Simulation summary

1. Ni$_{3}$CoSe$_{4}$ (P$\bar{4}$3m): r²SCAN+rVV10 net moment 0.18 μB/atom
2. Sr2FeRuO6 (Fm-3m): PBEsol+U net moment 0.71 μB/atom
3. Pd$_{6}$CoZn (P$\bar{3}$m1), m/n superlattice, m = 2, n = 2: DFT-PBEsol net moment 0.39 μB/atom
4. Pt$_{6}$FeCr (P4/mmm), m/n superlattice, m = 1, n = 1: rSCAN net moment 1.08 μB/atom
5. Fe$_{4}$Mn$_{2}$SiGe (P4/mmm), m/n superlattice, m = 1, n = 1: AM05 net moment 1.45 μB/atom
6. CuIr$_{4}$Fe$_{3}$ (P4/mmm): DFT-PBEsol (remark: not the ground state) net moment 0.69 μB/atom
7. Co$_{2}$Al (Fd$\bar{3}$m): DFT-HSE06 net moment 1.17 μB/atom
8. CrSCl, 2D sheet, bilayer, 0° twist, Cl atop Cr: HISS net moment 1.00 μB/atom